Q: What does HISS give for F occupying the oxygen site in underdense a-InGaZnO4 (ρ = 5.24 g cm⁻³) (at an O position whose bonds measured 1.99 and 2.00 Å to Zn and 2.05 and 2.16 Å to In before the defect was created) (remark: a learned potential made the glass; not checked against measurements; one site in one model)?
A: The reaction energy of filling the O vacancy (negative if favourable) (from ½F2, charge 0 when empty and +1 when filled, Fermi level at the conduction band minimum) is -3.79 eV and the reaction energy of filling the O vacancy (negative if favourable) (from ½F2, charge +2 when empty and +1 when filled, Fermi level at the conduction band minimum) is -5.13 eV.